First-principles data

- monoclinic zirconium oxide [P21/c, #14], nearest-neighbor Ga(Zr)–La(Zr) pair, charge -1, spin 1/2, about C1 symmetry, nucleus: Zr with 7 O at 2.02 to 2.34 Å, 2.14 Å from the atom with the most spin: PBEsol on HSE06 geometries (remark: this charge is never the stable one; the isotropic part is numerically unsure by about 3 MHz; the isotropic part lacks core polarization) isotropic ⁹¹Zr hyperfine coupling a 4.04 MHz